DFT results

vacancy-compensated Be-doped zinc-blende GaN (12.5% of cation sites substituted, 4.17% of N sites vacant), stress-free, one quasi-random Ga42Be6N46 cell by r2SCAN+rVV10 → effective coordination number (ECN) of Ga 3.9, mean bond length around Ga 1.936 Å, effective coordination number (ECN) of Be 3.3, mean bond length around Be 1.728 Å, effective coordination number (ECN) of N 3.8, mean bond length around N 1.901 Å
GaN, layered hexagonal, buckling suppressed by constraint, cation-site dopants Ca (4.17%) and Zr (4.17%), stress-free, one quasi-random Ga44Ca2Zr2N48 cell by r2SCAN+rVV10 → effective coordination number (ECN) of Ga 3.6, mean bond length around Ga 1.952 Å, effective coordination number (ECN) of Ca 4.6, mean bond length around Ca 2.249 Å, effective coordination number (ECN) of Zr 4.5, mean bond length around Zr 2.102 Å
GaN constrained to the flat-layered hexagonal structure with Sc (16.7% of total cations) segregated to every second cation layer along [0001], stress-free, Ga40Sc8N48 cell by r2SCAN+rVV10 → effective coordination number (ECN) of Ga 3.9, mean bond length around Ga 1.980 Å, effective coordination number (ECN) of Sc 4.5, mean bond length around Sc 2.095 Å, effective coordination number (ECN) of N 3.9, mean bond length around N 1.997 Å
GaN, layered hexagonal, buckling suppressed by constraint, cation-site dopants Ca (8.33%) and Si (8.33%), stress-free, one quasi-random Ga40Ca4Si4N48 cell by r2SCAN+rVV10 → effective coordination number (ECN) of Ga 3.8, mean bond length around Ga 1.969 Å, effective coordination number (ECN) of Ca 4.6, mean bond length around Ca 2.241 Å, effective coordination number (ECN) of Si 4.4, mean bond length around Si 1.855 Å
Hf0.5Zr0.5O2 (polar orthorhombic, No. 29) doped with Ga and Ta on 3.12% and 3.12% of the cation sites respectively, stress-free, one quasi-random Hf15Zr15GaTaO64 cell by r2SCAN+rVV10 → effective coordination number (ECN) of Ga 5.5, mean bond length around Ga 2.023 Å, effective coordination number (ECN) of Hf 6.7, mean bond length around Hf 2.129 Å, effective coordination number (ECN) of Zr 6.7, mean bond length around Zr 2.143 Å
layered hexagonal (held flat) GaN with In on 16.7% of the cation sites, stress-free, one quasi-random Ga40In8N48 cell by r2SCAN+rVV10 → effective coordination number (ECN) of Ga 3.4, mean bond length around Ga 1.941 Å, effective coordination number (ECN) of In 4.3, mean bond length around In 2.149 Å, effective coordination number (ECN) of N 3.4, mean bond length around N 1.963 Å
h-BN-like GaN with 8.33% Gd substitution on the cation sublattice, layers constrained to be planar, clamped to the wurtzite phase's (0001) plane at -3% biaxial strain, one quasi-random Ga44Gd4N48 cell by r2SCAN+rVV10 → effective coordination number (ECN) of Ga 3.2, mean bond length around Ga 1.861 Å, effective coordination number (ECN) of Gd 3.9, mean bond length around Gd 2.247 Å, effective coordination number (ECN) of N 3.0, mean bond length around N 1.865 Å
wurtzite GaN with B on 8.33% of the cation sites, (0001) film at -1% biaxial strain, one quasi-random Ga44B4N48 cell by r2SCAN+rVV10 → effective coordination number (ECN) of Ga 4.0, mean bond length around Ga 1.929 Å, effective coordination number (ECN) of B 3.9, mean bond length around B 1.639 Å, effective coordination number (ECN) of N 3.7, mean bond length around N 1.879 Å
rs-GaN with 8.33 cation% Zn and 4.17 cation% Ta, stress-free, one quasi-random Ga42Zn4Ta2N48 cell by r2SCAN+rVV10 → effective coordination number (ECN) of Ga 5.9, mean bond length around Ga 2.106 Å, effective coordination number (ECN) of Ta 5.8, mean bond length around Ta 2.088 Å, effective coordination number (ECN) of Zn 5.9, mean bond length around Zn 2.190 Å
rock salt Ga0.75Sc0.25N with B on 2.08% of the cation sites, stress-free, one quasi-random Ga35Sc12BN48 cell by r2SCAN+rVV10 → effective coordination number (ECN) of Ga 5.8, mean bond length around Ga 2.117 Å, effective coordination number (ECN) of Sc 5.9, mean bond length around Sc 2.191 Å, effective coordination number (ECN) of B 3.0, mean bond length around B 1.496 Å
layered hexagonal (held flat) GaN with In on 33.3% of the cation sites, clamped to the wurtzite phase's (0001) plane at -2% biaxial strain, one quasi-random Ga32In16N48 cell by r2SCAN+rVV10 → effective coordination number (ECN) of Ga 3.1, mean bond length around Ga 1.849 Å, effective coordination number (ECN) of In 3.6, mean bond length around In 2.080 Å, effective coordination number (ECN) of N 3.0, mean bond length around N 1.895 Å
tetragonal (P42/nmc) ZrO2 with Ga on 6.25% of the cation sites and compensating vacancies on 1.56% of the O sites, clamped to the polar phase's (111) plane at -3% biaxial strain, in its own lowest orientation, one quasi-random Zr30Ga2O63 cell by r2SCAN+rVV10 (remark: the tetragonal cell is distorted, and is tetragonal only on average) → effective coordination number (ECN) of Ga 4.1, mean bond length around Ga 1.882 Å, effective coordination number (ECN) of Zr 6.5, mean bond length around Zr 2.137 Å, effective coordination number (ECN) of O 3.2, mean bond length around O 2.121 Å
wurtzite GaN with In on 16.7% of the cation sites, (0001) film at +3% biaxial strain, one quasi-random Ga40In8N48 cell by r2SCAN+rVV10 → effective coordination number (ECN) of Ga 4.0, mean bond length around Ga 1.982 Å, effective coordination number (ECN) of In 4.0, mean bond length around In 2.151 Å, effective coordination number (ECN) of N 3.9, mean bond length around N 1.999 Å
Hf0.5Zr0.5O2 with the monoclinic P21/c structure, Ga acceptors on 6.25% of the cation sublattice, O-site vacancies (1.56%) providing charge compensation, clamped to the polar phase's (001) plane at +3% biaxial strain, in its own lowest orientation, one quasi-random Hf15Zr15Ga2O63 cell by r2SCAN+rVV10 → effective coordination number (ECN) of Ga 4.9, mean bond length around Ga 1.974 Å, effective coordination number (ECN) of Hf 6.5, mean bond length around Hf 2.127 Å, effective coordination number (ECN) of Zr 6.4, mean bond length around Zr 2.135 Å
P21/c monoclinic phase of Hf0.5Zr0.5O2 with Ga dopants on 12.5% of cation sites and Ta co-dopants on 12.5%, stress-free, one quasi-random Hf12Zr12Ga4Ta4O64 cell by r2SCAN+rVV10 → effective coordination number (ECN) of Ga 5.3, mean bond length around Ga 1.989 Å, effective coordination number (ECN) of Hf 6.6, mean bond length around Hf 2.120 Å, effective coordination number (ECN) of Zr 6.5, mean bond length around Zr 2.125 Å
NaCl-type GaN with Sc substituting 66.7% of the cations, stress-free, one quasi-random Sc32Ga16N48 cell by r2SCAN+rVV10 → effective coordination number (ECN) of Ga 5.9, mean bond length around Ga 2.173 Å, effective coordination number (ECN) of Sc 6.0, mean bond length around Sc 2.216 Å, effective coordination number (ECN) of N 5.9, mean bond length around N 2.201 Å
wurtzite GaN with B on 20.8% of the cation sites, stress-free, one quasi-random Ga38B10N48 cell by r2SCAN+rVV10 → effective coordination number (ECN) of Ga 4.0, mean bond length around Ga 1.933 Å, effective coordination number (ECN) of B 3.7, mean bond length around B 1.606 Å, effective coordination number (ECN) of N 3.2, mean bond length around N 1.793 Å
zinc blende Al0.67Sc0.33N doped with 33.3% Ga on the cation sites, stress-free, one quasi-random Sc16Al16Ga16N48 cell by r2SCAN+rVV10 → effective coordination number (ECN) of Ga 4.0, mean bond length around Ga 1.963 Å, effective coordination number (ECN) of Sc 4.0, mean bond length around Sc 2.073 Å, effective coordination number (ECN) of Al 4.0, mean bond length around Al 1.909 Å
wurtzite GaN with Be on 12.5% of the cation sites and Sn on 12.5% of the cation sites, stress-free, one quasi-random Ga36Be6Sn6N48 cell by r2SCAN+rVV10 → effective coordination number (ECN) of Ga 4.0, mean bond length around Ga 1.946 Å, effective coordination number (ECN) of Sn 4.0, mean bond length around Sn 2.041 Å, effective coordination number (ECN) of Be 4.0, mean bond length around Be 1.823 Å
zinc blende GaN doped with 25% Sb on the cation sites, stress-free, one quasi-random Ga36Sb12N48 cell by r2SCAN+rVV10 → effective coordination number (ECN) of Ga 3.9, mean bond length around Ga 1.963 Å, effective coordination number (ECN) of Sb 3.2, mean bond length around Sb 2.142 Å, effective coordination number (ECN) of N 3.6, mean bond length around N 1.985 Å
wurtzite-type Ga0.75Sc0.25N with yttrium substituted on 4.17% of the cation sites, stress-free, one quasi-random Ga34Sc12Y2N48 cell by r2SCAN+rVV10 → effective coordination number (ECN) of Ga 4.0, mean bond length around Ga 1.958 Å, effective coordination number (ECN) of Sc 4.0, mean bond length around Sc 2.080 Å, effective coordination number (ECN) of Y 4.0, mean bond length around Y 2.207 Å
wurtzite-type GaN with boron substituted on 16.7% of the cation sites, (0001) film at +3% biaxial strain, one quasi-random Ga40B8N48 cell by r2SCAN+rVV10 → effective coordination number (ECN) of Ga 4.0, mean bond length around Ga 1.958 Å, effective coordination number (ECN) of B 3.7, mean bond length around B 1.619 Å, effective coordination number (ECN) of N 3.2, mean bond length around N 1.831 Å
wurtzite GaN with Sc on 41.7% of the cation sites, (0001) film at 0% biaxial strain, one quasi-random Ga28Sc20N48 cell by r2SCAN+rVV10 → effective coordination number (ECN) of Ga 4.0, mean bond length around Ga 1.965 Å, effective coordination number (ECN) of Sc 4.0, mean bond length around Sc 2.078 Å, effective coordination number (ECN) of N 3.9, mean bond length around N 2.004 Å
GaN, layered hexagonal, buckling suppressed by constraint, cation-site dopants Zn (25%) and Hf (25%), stress-free, one quasi-random Ga24Zn12Hf12N48 cell by r2SCAN+rVV10 → effective coordination number (ECN) of Ga 3.8, mean bond length around Ga 1.977 Å, effective coordination number (ECN) of Zn 3.8, mean bond length around Zn 2.059 Å, effective coordination number (ECN) of Hf 4.5, mean bond length around Hf 2.089 Å
Ge-doped wurtzite GaN with Ge on 12.5% of cation sites and charge-compensating vacancies on 4.17% of cation sites, stress-free, one quasi-random Ga40Ge6N48 cell by r2SCAN+rVV10 → effective coordination number (ECN) of Ga 4.0, mean bond length around Ga 1.940 Å, effective coordination number (ECN) of Ge 3.8, mean bond length around Ge 1.864 Å, effective coordination number (ECN) of N 3.8, mean bond length around N 1.928 Å
rocksalt (RS) GaN supercell with 6.25 substitutional Mg atoms per 100 cation sites and 2.08 compensating vacancies per 100 N sites, stress-free, one quasi-random Ga45Mg3N47 cell by r2SCAN+rVV10 → effective coordination number (ECN) of Ga 5.8, mean bond length around Ga 2.098 Å, effective coordination number (ECN) of Mg 5.9, mean bond length around Mg 2.188 Å, effective coordination number (ECN) of N 5.9, mean bond length around N 2.103 Å
P6_3mc GaN, (0001) film at +1% biaxial strain by r2SCAN+rVV10 → effective coordination number (ECN) of Ga 4.0, mean bond length around Ga 1.954 Å, effective coordination number (ECN) of N 4.0, mean bond length around N 1.954 Å
GaN, layered hexagonal, buckling suppressed by constraint, cation-site dopants Zn (25%) and Nb (12.5%), stress-free, one quasi-random Ga30Zn12Nb6N48 cell by r2SCAN+rVV10 → effective coordination number (ECN) of Ga 3.8, mean bond length around Ga 1.959 Å, effective coordination number (ECN) of Nb 3.9, mean bond length around Nb 1.982 Å, effective coordination number (ECN) of Zn 3.5, mean bond length around Zn 2.008 Å
wurtzite GaN with Sr on 4.17% of the cation sites and Zr on 4.17% of the cation sites, stress-free, one quasi-random Ga44Sr2Zr2N48 cell by r2SCAN+rVV10 → effective coordination number (ECN) of Ga 4.0, mean bond length around Ga 1.952 Å, effective coordination number (ECN) of Sr 4.0, mean bond length around Sr 2.369 Å, effective coordination number (ECN) of Zr 4.0, mean bond length around Zr 2.063 Å
zinc blende GaN doped with 8.33% Nd on the cation sites, stress-free, one quasi-random Ga44Nd4N48 cell by r2SCAN+rVV10 → effective coordination number (ECN) of Ga 4.0, mean bond length around Ga 1.954 Å, effective coordination number (ECN) of Nd 4.0, mean bond length around Nd 2.281 Å, effective coordination number (ECN) of N 3.8, mean bond length around N 1.961 Å
wurtzite-type GaN with scandium substituted on 8.33% of the cation sites, (0001) film at +1% biaxial strain, one quasi-random Ga44Sc4N48 cell by r2SCAN+rVV10 → effective coordination number (ECN) of Ga 4.0, mean bond length around Ga 1.957 Å, effective coordination number (ECN) of Sc 4.0, mean bond length around Sc 2.074 Å, effective coordination number (ECN) of N 4.0, mean bond length around N 1.964 Å
zinc blende GaN with Li on 2.08% of the cation sites and Zr on 4.17% of the cation sites, stress-free, one quasi-random Ga45Zr2LiN48 cell by r2SCAN+rVV10 → effective coordination number (ECN) of Ga 4.0, mean bond length around Ga 1.946 Å, effective coordination number (ECN) of Li 4.0, mean bond length around Li 2.030 Å, effective coordination number (ECN) of Zr 4.0, mean bond length around Zr 2.053 Å